First-principles data

BaO2 in No. 64 by r2SCAN+D3(BJ) -> formation energy -2.1 eV per atom; vs experimental value: BaO2 (tetragonal, I4/mmm): formation enthalpy = -630 kJ/mol, or -2.18 eV/atom (298 K)
GaAlNAs in No. 31 by hybrid DFT (HSE06) (remark: doubtful: it includes the strain energy of another functional's geometry) -> formation energy -0.6 eV per atom
FeIrGa in P-62m by DFT (PBEsol) -> formation energy -0.2 eV per atom
Zr4C3O in Cmmm by DFT (PBEsol) -> formation energy -1.5 eV per atom
LiAlH4 in I41/a by hybrid DFT (HSE06) -> formation energy -0.2 eV per atom; vs experimental value: LiAlH4 (P21/c): formation enthalpy = -116.3 kJ/mol (298.15 K)
Sb2Ga2O4SeS in I4mm by PBEsol+D3(BJ) -> formation energy -1.2 eV per atom
IrRh3 in I4/mmm by DFT (LDA) (remark: doubtful: it includes the strain energy of another functional's geometry) -> formation energy 0.0 eV per atom
CdSn5O6 in No. 6 by r2SCAN+D3(BJ) -> formation energy -1.4 eV per atom
BaAgSb in I41md by DFT (r2SCAN) -> formation energy -0.9 eV per atom
Bi2SO6 in No. 15 by DFT (PBEsol) -> formation energy -1.5 eV per atom
CoAlCl6 in No. 5 by rVV10 -> formation energy -1.3 eV per atom
PuRuB4 in No. 65 by DFT (PBEsol) (remark: not the ground state) -> formation energy -0.6 eV per atom
Zr2Se3Te in No. 9 by rVV10 -> formation energy -1.2 eV per atom
BaTa2Se2S4 in Cm by hybrid DFT (HSE06) -> formation energy -1.2 eV per atom
ZnIn2Se4 in No. 111 by vdW-DF -> formation energy -0.7 eV per atom
K4Ca4AsP3 in No. 107 by DFT (r2SCAN) -> formation energy -1.0 eV per atom
Au4InSn2 in No. 55 by DFT (PBEsol) -> formation energy -0.1 eV per atom
trirutile ZnTa2O6 by MACE-MPA-0+D3(BJ) (machine-learned potential) -> formation energy -2.7 eV per atom
Pt8Sn in I4/mmm by mBEEF (remark: doubtful: it includes the strain energy of another functional's geometry) -> formation energy -0.2 eV per atom
SnGe in No. 194 by hybrid DFT (HSE06) (remark: doubtful: it includes the strain energy of another functional's geometry) -> formation energy 0.0 eV per atom
Ti2CrCN2 in No. 71 by optB88-vdW (remark: doubtful: it includes the strain energy of another functional's geometry) -> formation energy -1.4 eV per atom
CaMg2V2O8 in No. 160 by DFT (PBEsol) -> formation energy -2.6 eV per atom
BaCa3Ge2 in No. 26 by r2SCAN+D3(BJ)-ATM+SOC (remark: doubtful: it includes the strain energy of another functional's geometry) -> formation energy -0.7 eV per atom
Li2O in Fm-3m by DFT (PBEsol) -> formation energy -1.9 eV per atom; vs experimental value: formation enthalpy = -142.6 kcal/mol (anti-fluorite, 298 K)